formula & space group & functional & result \\
\hline
monoclinic TiCoF8 & C2/m & r²SCAN+U & mass density 3.51 g cm⁻³ \\
triclinic AlPdKCl6 & P-1 & r²SCAN+rVV10 & mass density 2.53 g cm⁻³; energy relative to competing phases 54 meV per atom; energy of cohesion 3.46 eV per atom \\